Computed values

r²SCAN+rVV10 with HSE06 band edges predicts that Ta(i) in α-molybdenum(IV) telluride (remark: a lower state may be missing; not converged with the cell's size) has a zero-phonon transition energy for electron capture by the q = +1 defect of 0.77 eV, a reorganisation energy λ for electron capture by a centre of charge +1 of 0.08 eV and a 300 K emission peak width (FWHM) for capture of a CBM electron by the +1 charge state of 0.15 eV.
r²SCAN+rVV10 gives the reaction Hf(Me2amd)* + 3 F* → Hf vacancy + HfF3(Me2amd)(g) (Me2amd = N,N'-dimethylacetamidinate) at a top Hf atom (originally bonded to 6 F) on HfF4 (-111) (1.78 nm² cell) (remark: not checked against measurements) an E_des of the etch product of 3.74 eV.
LAK on r²SCAN geometries predicts that an O atom (bonded to 1 Ga and 2 Zn; 2.95 Å from the defect) at an O vacancy holding one H (charge +1; as H on metal; the missing O was bonded to 2 Ga and 2 Zn; nearest metals Ga at 1.8 Å, Ga at 1.9 Å, Zn at 2.5 Å, Zn at 2.7 Å and Zn at 3.3 Å) in non-crystalline In–Ga–Zn oxide with [In]:[Ga]:[Zn] = 1:1:4 (remark: such values missed their lab check; a learned potential made the glass; includes a lasting rearrangement of the glass; the sign means little, as η is near 1) has a nuclear quadrupole coupling constant C_Q of ¹⁷O of 3.82 MHz.
r²SCAN + T-matrix gives Pd(C) in 4H-carborundum (4H polytype, hexagonal (h) C site, charge +2) (remark: not checked against measurements; the defect's scattering is probably a little low; a charged defect's resonance can depend on the cell's size) a lowest-lying phonon scattering resonance frequency, phase-shift derived, sharp or broad of 2.2 THz.
LAK on r²SCAN geometries gives Ge-doped GaP (F-43m, 6.25% of P sites substituted, 1.5×10²¹ cm⁻³) (periodic array of neutral dopants, at the undoped r2SCAN lattice, no spin-orbit coupling) (remark: the same calculation in HSE06 missed its lab check; the mass is rough, as the band is strongly mixed) a hole optical effective mass of 0.499 m_e and a bare free-carrier plasmon energy of 2.06 eV.
RPBE on r²SCAN+rVV10 geometries gives a wurtzite AlN(0001) capacitor with Ru(0001) electrodes under short-circuit boundary conditions (8 cation planes thick, hcp Ru strained to fit the film, abrupt single-domain model, with 2/3 N added for each outermost cation at its top interface, polarized toward the top interface) (remark: not checked against measurements) an out-of-plane internal field E_int in the film (positive if parallel to the polarization) of -0.3 MV/cm.
PBEsol + non-self-consistent spin-orbit coupling on rescaled r²SCAN geometries gives a freestanding (11-20) thin film (t = 0.65 nm) of molybdenum monophosphide in P-6m2, #187 (4 atomic layers, with 5.6 Cl atoms/nm² adsorbed in an ordered layer on the top face, 300 K, current along [1-100]) (remark: not checked against measurements; functionals differ widely on its moments; the adsorbed atoms are so close that they probably repel and overlap) a ballistic conductance per unit width of 3.50 G₀/nm, a ballistic conductance per unit area of 0.422 ×10¹⁵ S/m², a ballistic conductance per unit area relative to bulk of 0.682, an electrical conductivity normalized to the bulk value for the same constant relaxation time of 0.238 and a ballistic conductance relative to the clean film along the same crystal direction of 1.11.
PBE0-D3(BJ)//ωB97X-D3(BJ) predicts that gaseous Ge(dmae)2 (name: bis(2-dimethylaminoethoxo)germanium) (remark: not checked against measurements) has a first vertical ionization energy of 6.97 eV and an adiabatic ionisation potential (AIP) of 6.32 eV.
LAK on r²SCAN geometries gives an O atom (bonded to 2 In, 1 Ga and 1 Zn; to 2 In and 1 Ga without the defect; 3.66 Å from the defect) at an O vacancy holding one H (charge -1; as H on metal; the missing O was bonded to 1 In and 3 Zn; nearest metals Zn at 1.7 Å, In at 1.8 Å, Zn at 2.2 Å, Zn at 2.5 Å and Zn at 3.5 Å) in non-crystalline In–Ga–Zn oxide with [In]:[Ga]:[Zn] = 1:1:2 (remark: such values missed their lab check; a learned potential made the glass; it may ionize in a larger cell; metals trap two of the electrons, and in HSE06 such forms are almost never as stable as charge +1) a nuclear quadrupole coupling constant C_Q of ¹⁷O of 4.37 MHz.
r²SCAN+rVV10//rev-vdW-DF2 predicts that the reaction Cu(hfac)(cod)* → Cu(cyclo[CCH2CH2CHCHCH2CH2CH])(hfac)* + H* on Al-terminated θ-CuAl2(001) precovered with 3.8 C2H5 per nm² (1.83 nm² cell, cod: 1,5-cyclooctadiene, hfac: hexafluoroacetylacetonate) (remark: the same calculation in rev-vdW-DF2 missed its lab check on clean surfaces' barriers; the barrier may be too high, as the path starts above the reactants' lowest state; the surface itself rearranges; the layer rearranges into a higher form than its reference, and a lower one may exist) has an E_a,app (from the gas-phase reactant) of -1.23 eV.
r²SCAN+rVV10 gives one H2 molecule in amorphous HfAl2O5 (at one cell's bottleneck, in a ring of 3 Al, 2 Hf and 5 O atoms, centred 1.85 Å from the nearest atom of the undisturbed glass, closest contact H to O 1.79 Å) (remark: not checked against measurements; a learned potential made the glass; for the intact gas, which may also react with the glass) a permeation activation energy E_P (maximum along the most favorable pathway through the glass, measured from the free gas) of 1.39 eV, an energy barrier for diffusion along the easiest path through the glass (highest point minus lowest-energy site) of 1.26 eV and a zero-point energy (ZPE) correction to the energy barrier for permeation of 0.18 eV.
r²SCAN predicts that iridium on the silicon site at the undissociated screw dislocation in elemental silicon in Fd-3m, #227 (Burgers vector 1/2⟨110⟩, line along ⟨110⟩, core structure: glide set, reconstructed with a double period, one defect per 15.4 Å of line) has a nearest-neighbor distance of Ir in bulk, q = +1 of 2.32 Å and a Löwdin atomic charge on Ir in the bulk (q = +1) of 0.17 e.
HISS gives N on O's site in anatase TiO2 in I41/amd (net spin 0 μB at charge +1 and 1 μB at charge 0, in a metastable form at charge +1) (remark: one charge is never the lowest (negative U); a lower electronic state was found; such values missed their lab check) a vertical photoluminescence energy for electron capture at charge +1 of 2.28 eV.
rev-vdW-DF2//r²SCAN+rVV10 gives the reaction 1/2 F2(g) → F(surface) on O-modified Ir(111) (0.25 ML O in fcc threefold hollows, 2×2) with 11.8 F per nm² adsorbed (1.02 nm² cell) (remark: r2SCAN+rVV10 missed its lab check; a rebuilt layer, which a real surface needn't reach; r2SCAN+rVV10's magnetism here may be an artefact) an average reaction energy from zero to this coverage of -2.13 eV and an average reaction energy from 7.9 per nm² to this coverage of -1.91 eV.
harmonic transition-state theory on RPBE//rev-vdW-DF2 predicts that the reaction Al(CH3)2F* → Al(CH3)F* + CH3* on Rh(211) has a log10 of the rate constant of the forward reaction in s⁻¹ at 200 °C of 12.2, a log10 of the rate constant of the forward reaction in s⁻¹ at 300 °C of 12.2, a log10 of the rate constant of the forward reaction in s⁻¹ at 400 °C of 12.3, a log10 of the reverse rate constant in s⁻¹ at 300 °C, per site at unit coverages of 10.9 and a log₁₀ of the surface reaction probability per collision from the gas phase at 300 °C of 0.0.
HSE06 on r²SCAN geometries gives a Ga atom (bonded to 5 O at 1.87 to 1.98 Å) in amorphous gallium-zinc oxide (2:1 Ga:Zn) (defect-free, quenched sample 7) (remark: such values missed their lab check; a learned potential made the glass) a ⁷¹Ga quadrupole coupling C_Q (eQV_zz/h) of -7.4 MHz.
transition-state theory with Eckart tunneling on PBE0-D3(BJ)//ωB97X-D3(BJ) predicts that the gas-phase reaction MoCl5 + SiH3OH → Mo(OSiH3)Cl4 + HCl (second reactant: a molecular model of a lone silanol, in its smallest model; surface modeled: silica) (remark: not checked against measurements) has a log₁₀[k_∞(100 °C)/(cm³ molec⁻¹ s⁻¹)] of -15.9, a log₁₀[k_∞(200 °C)/(cm³ molec⁻¹ s⁻¹)] of -15.7, a log₁₀[k_∞(300 °C)/(cm³ molec⁻¹ s⁻¹)] of -15.6 and a log₁₀[k_∞(400 °C)/(cm³ molec⁻¹ s⁻¹)] of -15.4.
r²SCAN on HSE06 geometries predicts that Fe on B's site in BN in F-43m (charge -1, spin 2, about D2d symmetry, nucleus: N with 3 B at 1.50 to 1.51 Å and 1 Fe at 1.84 Å, 1.84 Å from the atom with the most spin, mean of 4 alike) has a ¹⁴N nuclear quadrupole coupling constant of -2.34 MHz and a spin-up minus spin-down electron count in the atom's Voronoi cell of 0.104 electrons.
rev-vdW-DF2 gives an ordered monolayer of the phosphonic acid C6H6F9O3P (R-PO(OH)2 → RPO3H* + H*, R = 1H,1H,2H,2H-perfluorohexyl, H* on a surface anion) on clean rutile SnO2(110) (1.86 molecules per nm², 2 per cell) (remark: this kind of calculation missed its lab check; sensitive to the slab's thickness; protons moved, so the layer isn't quite the equation's product) a z_max(molecules) − z_max(uncoated surface), excluding H atoms of 5.5 Å.
HSE06 ΔSCF on r²SCAN+rVV10 geometries predicts that a surface Al atom (bonded to F and 3 O; 1.5 Å below the adsorbate-free surface's top heavy atom) beside reacted SiHCl3 (split into Cl2HSi (on O) and Cl (on Al)) on amorphous Al2O3 with 7.2 F per nm² (coverage 0.90 per nm²) (remark: its lab check passed, but had no case like this; one small patch, and a learned potential made the glass; the surface is metastable, as it has a lower form; other products may be lower) has a ΔE_B(Al 2p3/2) relative to the substrate line of -0.18 eV.
rev-vdW-DF2//r²SCAN+rVV10 gives the reaction O-H* + Pd(acac)2 → O-Pd(acac)* + Hacac (first ligand exchange) on α-cristobalite SiO2(101) with 4.9 single silanols per nm² (1.63 nm² cell) (remark: r2SCAN+rVV10 missed its lab check on barriers; the path ends above the lowest product, and the step's own rise may be far lower) an effective activation barrier E_eff (maximum height of any state above any preceding state, desorption included) of 2.48 eV.
B3LYP-D4/C-PCM with no outer waters gives the [AsO(C2H4NO2)2(OH)2]⁻ anion in water (trigonal bipyramidal, singlet, ligand bound by 2 amine N; ligand, in any protonation state: glycinate) an O–H bond length for the most positively charged H of 1.025 Å, a vibrational zero-point energy of 453.2 kJ/mol and an As coordination number of 5.
r²SCAN gives Ar bound to the C vacancy in titanium(IV) carbide in Fm-3m, #225 (Ar next to 6 Ti and 12 C) a minimum Ar-Ti distance of 2.42 Å, a minimum Ar-C distance of 3.05 Å and an Ar–vacancy distance (vacancy on the nearest ideal C site) of 0.00 Å.
r²SCAN+rVV10//rev-vdW-DF2 predicts that the fragmentation of adsorbed SiH3Cl into adsorbed SiH2Cl and one hydrogen adatom on the Si-terminated (111) face of C54 TiSi2 precovered with bromine at an areal density of 8.8 atoms/nm² (1.36 nm² cell) (remark: the same calculation in rev-vdW-DF2 missed its lab check on clean surfaces' barriers; the surface itself rearranges; the layer rearranges into a lower form than its reference; the layer has a lower arrangement that the search missed; the barrier may be too high, as the path starts above the reactants' lowest state; counts from the reactant's rearranged layer; the top may be too high, as its layer is in a higher form than the reactant's; the search may have missed a lower arrangement of the layer; may include a further rebuilding of the surface; the layer is metastable) has an activation energy from the adsorbed reactant of 2.15 eV.
HSE06 predicts that the Ti(Zr)–V(O) complex in monoclinic zirconium(IV) oxide in P21/c, #14 (charge -1, spin 1/2, on the O site with 3 Zr at a mean 2.09 Å, about C1 symmetry, nucleus: Ti with 6 O at 2.04 to 2.40 Å, part of the defect and with the most spin) (remark: not checked against measurements) has a ⁴⁷Ti QCC of -29.7 MHz and an EFG asymmetry (V_xx − V_yy)/V_zz of 0.86.
LAK on r²SCAN geometries gives Mn-substituted 4H-SiC (P63mc, 2.78% of Si atoms replaced, dopant density 1.3×10²¹ cm⁻³) (periodic array of neutral dopants, site beside 4 C (quasi-cubic), at the undoped r2SCAN lattice, site symmetry 3m, no spin-orbit coupling) (remark: not checked against measurements; another form is close in energy, and other methods may prefer it) a calculated mean energy of the second-lowest majority-spin in-gap impurity band relative to the VBM of 1.65 eV, a calculated lower band edge of the next-to-lowest majority-spin impurity band in the gap, above E_V of 1.29 eV, a calculated E_top of the second-lowest majority-spin gap impurity band, referenced to E_V of 1.80 eV, an occupation of the second majority-spin in-gap impurity band counted up from the lowest of 9 %, a percentage of the second-lowest majority-spin gap impurity band residing on the Mn atom of 49 % and a contribution of the neighbors of Mn to the second-lowest majority-spin impurity band in the gap of 26 %.
harmonic transition-state theory on r²SCAN+rVV10//rev-vdW-DF2 gives the surface step AlH(CH3)2(ads) → AlH(CH3)(ads) + CH3(ads) on Al/Ni-terminated NiAl(110) with a preadsorbed CH2CHCH2 coverage of 3.2 nm⁻² (0.94 nm² cell) (remark: the same calculation in rev-vdW-DF2 missed its lab check on clean surfaces' barriers; the saddle has no imaginary mode on a rigid slab) a log10 of the rate constant of the forward reaction in s⁻¹ at 200 °C of 8.5, a log10 of the rate constant of the forward reaction in s⁻¹ at 300 °C of 9.3, a log10 of the rate constant of the forward reaction in s⁻¹ at 400 °C of 9.8, a log10 of the reverse rate constant in s⁻¹ at 300 °C, per site at unit coverages of 8.9 and a log10 of the reactive sticking coefficient at 300 °C, neglecting site blocking by the layer of 0.0.
LC-ωPBE-D3(BJ)/SMD//B3LYP-D4 with no outer waters and a literature proton hydration energy gives the reaction [Au(C3H4N2)(H2O)3]³⁺ ⇌ [Au(C3H4N2)(OH)(H2O)2]²⁺ + H⁺ in aqueous solution (ligand, in any protonation state: pyrazole) (remark: the same calculation in ωB97M-V/SMD missed its lab check; the method's mean absolute error on like measurements is 4.1 log units) an ionisation constant pKa at 25 °C of -14.6.
PBEsol on rescaled r²SCAN geometries predicts that one additional Cl atom incorporated in an amorphous W2C matrix (mean over cells, without zero-point energy) (remark: not checked against measurements; a most stable site has a host atom moved to another place, and a lower one may have been missed; a site's energy may be too low, if the glass itself settled; a learned potential made the glass) has a solution energy E_s per dissolved atom at the energetically preferred site, from Cl2 gas of 1.48 eV.
r²SCAN on PBEsol geometries gives randomly distributed substitutional Pt on Cu sites in copper in Fm-3m, #225 (2.9 per 100 lattice sites) a N(E_F) of 0.28 states/(eV atom).
r²SCAN gives the Ag(Zn)–S(O) complex in wurtzite zinc monoxide (in its lowest form at each charge) (remark: not checked against measurements) a V_rel (q = +3, E_F = VBM) of 28.8 Å^3, a relaxation volume in charge state +3 with the Fermi level at the conduction band minimum of 33.8 Å^3, a dΔE_f/dε for (001) in-plane biaxial strain (positive in tension), q = +3, ε_F = 0 at the VBM of -348 meV/%, a dE_f/dε for uniaxial stress ∥ [100] (ε > 0 in tension, q = +3, E_F = E_VBM, min. over orientations) of -110 meV/% and a max. dE_f/dε over orientations (uniaxial stress ∥ [100], tensile ε > 0, q = +3, E_F = E_VBM) of -73 meV/%.
RPBE predicts that 2-atom Fe cluster on the Mo(110) surface (lowest form found, unreacted with the surface) (remark: the same calculation in r2SCAN+rVV10 missed its lab check) has an energy per atom to break the cluster up completely into isolated adatoms on the surface of 0.12 eV, an adatom detachment energy (one atom, final state an isolated adatom) of 0.24 eV, an excess energy per atom relative to the bulk metal of 0.38 eV and a mean adsorption energy per atom relative to free atoms (positive = exothermic) of 3.89 eV.